Computed values

Crystal; Symmetry; Theory; Highest long-lived on-site d-electron moment in the paramagnetic (PM) phase [μ_B]; Largest instantaneous d-shell magnetic moment [μ_B]
CrRu3; P-6m2, No. 187; PBEsol+DMFT; 0.487; 2.140